Computed values

* Sc3Pd2CuAl3 in P-62m: r2SCAN meta-GGA computed Eg 0.00 eV